When gaseous WCl5(NHtBu)⁻ (doublet, anion of: (tert-butylamido)pentachlorotungsten) is calculated with ωB97X-D3(BJ), the Hirshfeld charge on the W atom is 0.48 e, the least positive Hirshfeld charge on one Cl atom is -0.35 e, the most positive Hirshfeld charge on one Cl atom is -0.22 e, the Hirshfeld charge on the tert-butylamido ligand is -0.18 e, the Hirshfeld spin population on the W atom is 0.81 and the lowest Hirshfeld spin population on one Cl atom is 0.00.